Calculated properties

According to transition-state theory on rev-vdW-DF2//r2SCAN+rVV10, the reaction C4H9S* → C4H9* + S* at a full inhibitor layer of butanethiol (bound by BuSH → C4H9S* + ½ H2; 5.9 per nm²) on clean Mo(110) surface (in-plane cell area 1.54 nm²) (remark: r2SCAN+rVV10 missed its lab check on layers' densities and losses; a structure isn't fully relaxed) has an Arrhenius activation energy E_a,f of the forward step, T = 250 °C of 0.73 eV, a log10 of the first-order rate constant of the forward reaction in s⁻¹ at 250 °C of 6.2 and a log10 of the site-normalized forward reaction rate in s⁻¹ at 250 °C, treating the reaction as irreversible of 6.2.

According to transition-state theory on r2SCAN+rVV10, the reaction C6H13S* + H* → HexSH at a full inhibitor layer of hexanethiol (bound by HexSH + OH* → C6H13S* + H2O; 4.2 per nm²) on amorphous HfO2 with 6.7 OH/nm² (in-plane cell area 1.19 nm²) (remark: this method missed its lab check on layers' densities and losses; one patch of a glass that a learned potential made) has an Arrhenius activation energy E_a,f of the forward step, T = 250 °C of 0.31 eV, a log10 of the forward pre-exponential factor (in s⁻¹) at 250 °C of 12.9, a log10 of the first-order rate constant of the forward reaction in s⁻¹ at 250 °C of 9.9, a lg(k_rev/s⁻¹), T = 250 °C of 11.2, an Arrhenius activation energy for product desorption into the gas phase at 250 °C of 1.03 eV and a log10 of the frequency factor for desorption of the gaseous product in s⁻¹ at 250 °C of 18.7.

According to transition-state theory on optB88-vdW//r2SCAN+rVV10, the reaction C3H9OSi* + H* → C3H10OSi at a full inhibitor layer of (dimethylamino)trimethylsilane (bound by SiMe3(NMe2) + H* → SiC3H9* + C2H7N; 2.8 per nm²) on amorphous SiO2 with 4.1 OH/nm² (in-plane cell area 1.45 nm²) (remark: r2SCAN+rVV10 missed its lab check on layers' densities and losses; a lower path may exist; an unconfirmed saddle; one patch of a glass that a learned potential made; the slab has a lower form; with estimated vibrations) has an Arrhenius activation energy E_a,f of the forward step, T = 250 °C of 1.51 eV, a log10 of the first-order rate constant of the forward reaction in s⁻¹ at 250 °C of -1.0 and a lg(k_rev/s⁻¹), T = 250 °C of 10.5.

According to transition-state theory on rev-vdW-DF2//r2SCAN+rVV10, the reaction C2H5S* → C2H5* + S* at a full inhibitor layer of diethyl sulfide (bound by Et2S → C2H5S* + C2H5*; 2.7 per nm²) on clean W(110) surface (in-plane cell area 1.48 nm²) (remark: r2SCAN+rVV10 missed its lab check on layers' densities and losses) has an Arrhenius activation energy E_a,f of the forward step, T = 250 °C of 0.21 eV, a log10 of the first-order rate constant of the forward reaction in s⁻¹ at 250 °C of 11.2 and a log10 of the site-normalized forward reaction rate in s⁻¹ at 250 °C, treating the reaction as irreversible of 11.2.

At the transition-state theory on HSE06-D3(BJ)//r2SCAN+rVV10 level, the reaction C2H5O* → C2H4 + O* + H* at a full inhibitor layer of ethanol (bound by EtOH + OH* → C2H5O* + H2O; 4.7 per nm²) on amorphous Ta2O5 with 4.7 OH/nm² (in-plane cell area 1.27 nm²) (remark: r2SCAN+rVV10 missed its lab check on layers' densities and losses; one patch of a glass that a learned potential made; the slab has a lower form) shows an Arrhenius activation energy E_a,f of the forward step, T = 250 °C of 2.09 eV, a log10 of the first-order rate constant of the forward reaction in s⁻¹ at 250 °C of -7.4, a lg(k_rev/s⁻¹), T = 250 °C of 4.8, an Arrhenius activation energy for product desorption into the gas phase at 250 °C of 0.31 eV and a log10 of the desorption rate constant of the gaseous product in s⁻¹ at 250 °C of 11.9.

At the transition-state theory on HSE06-D3(BJ)//r2SCAN+rVV10 level, the reaction CH3S* + H* → MeSH at a full inhibitor layer of methanethiol (bound by MeSH + OH* → CH3S* + H2O; 4.5 per nm²) on amorphous Al2O3 with 7.2 OH per nm² (1.11 nm² cell) (remark: r2SCAN+rVV10 missed its lab check on layers' densities and losses; an unconfirmed saddle; one patch of a glass that a learned potential made; the slab has a lower form; with estimated vibrations) shows an Arrhenius activation energy E_a,f of the forward step, T = 250 °C of 1.02 eV, a log10 of the first-order rate constant of the forward reaction in s⁻¹ at 250 °C of 3.7 and a lg(k_rev/s⁻¹), T = 250 °C of 10.6.

According to transition-state theory on optB88-vdW//r2SCAN+rVV10, the reaction C6H11O* + H* → C6H12O at a full inhibitor layer of 3-hexyne (bound by hexyne + H* → C6H11*; 3.0 per nm²) on m-ZrO2(-111) hydroxylated with 4.5 bridging OH nm⁻² (in-plane cell area 1.33 nm²) (remark: r2SCAN+rVV10 missed its lab check on layers' densities and losses) has an Arrhenius activation energy E_a,f of the forward step, T = 250 °C of 1.04 eV, a log10 of the first-order rate constant of the forward reaction in s⁻¹ at 250 °C of 3.4, a lg(k_rev/s⁻¹), T = 250 °C of 12.3, an Arrhenius activation energy for product desorption into the gas phase at 250 °C of 1.25 eV and a log10 of the desorption rate constant of the gaseous product in s⁻¹ at 250 °C of 6.4.

At the transition-state theory on optB88-vdW//r2SCAN+rVV10 level, the reaction C2H3O2* → CH3* + CO2 at a full inhibitor layer of acetic acid (bound by AcOH → C2H3O2* + ½ H2; 6.8 per nm²) on clean Co(0001) surface (in-plane cell area 1.47 nm²) (remark: r2SCAN+rVV10 missed its lab check on layers' densities and losses; other bonds change too; with estimated vibrations) shows an Arrhenius activation energy E_a,f of the forward step, T = 250 °C of 2.27 eV, a log10 of the first-order rate constant of the forward reaction in s⁻¹ at 250 °C of -8.6 and a lg(k_rev/s⁻¹), T = 250 °C of 6.3.